Computed values

According to rev-vdW-DF2, CdTc2O8 (space group P-3m1) has a total magnetic moment per atom of 0.0 μB per atom. According to r2SCAN, CuZnGaSe₃ (space group Cm, #8) has a total magnetic moment per atom of 0.0 μB per atom. At the r2SCAN level, MgPd₆Sn (space group P4/mmm, #123) shows a total magnetic moment per atom of 0.0 μB per atom. At the r2SCAN level, La₂₇Pt₁₇Sn (space group P1, #1) shows a total magnetic moment per atom of 0.0 μB per atom. At the r²SCAN+rVV10 level, L12 PdCu₃ shows a total magnetic moment per atom of 0.0 μB per atom. According to r2SCAN, ScZr3N (space group Pm-3m) has a total magnetic moment per atom of 0.0 μB per atom. According to r²SCAN+rVV10, Sr₂BiFeS₅ (space group Pnma, #62) has a total magnetic moment per atom of 0.0 μB per atom. According to r2SCAN, Zr₂Ni₂Pb (space group Cmmm, #65) has a total magnetic moment per atom of 0.0 μB per atom. At the r2SCAN level, LaFeSi (space group P4/nmm) shows a total magnetic moment per atom of 0.0 μB per atom. At the PBEsol level, W2N (space group P63/mmc) shows a total magnetic moment per atom of 0.0 μB per atom. According to r²SCAN+rVV10, ZnMoTeO₆ (space group P2₁2₁2, #18) has a total magnetic moment per atom of 0.0 μB per atom. According to HSE06, Ba₂ZnF₆ (space group I4/mmm, #139) has a total magnetic moment per atom of 0.0 μB per atom. At the r²SCAN+rVV10 level, Sb₃Te (space group Cmcm, #63) shows a total magnetic moment per atom of 0.0 μB per atom. According to r2SCAN, purple plague (AuAl2) (space group Fm-3m) has a total magnetic moment per atom of 0.0 μB per atom. At the HSE06+D3 level, GeAs (space group C2/m, #12) shows a total magnetic moment per atom of 0.0 μB per atom. At the r2SCAN level, AgNb₂Se₄ (space group Pnma, #62) shows a total magnetic moment per atom of 0.0 μB per atom. According to r2SCAN, LaMg₆Sn₂ (space group P4/mmm, #123) has a total magnetic moment per atom of 0.0 μB per atom. At the r2SCAN level, Y₂Ir₂Ge (space group C2/c, #15) shows a total magnetic moment per atom of 0.0 μB per atom. According to HSE06, CaTa₂O₆ (space group Pmma, #51) has a total magnetic moment per atom of 0.0 μB per atom. According to r2SCAN, Fe₂Co₂Al₇ (space group C2/m, #12) has a total magnetic moment per atom of 0.5 μB per atom. According to HSE06, Mg2Si (space group Fm-3m) has a total magnetic moment per atom of 0.0 μB per atom. According to HSE06+D3, Y2CI2 (space group R-3m) has a total magnetic moment per atom of 0.0 μB per atom. At the r²SCAN+U+rVV10 level, CuAs₂O₆ (space group C2/m, #12) shows a total magnetic moment per atom of 0.0 μB per atom. At the r2SCAN level, NbW₅ (space group Cmmm, #65) shows a total magnetic moment per atom of 0.0 μB per atom.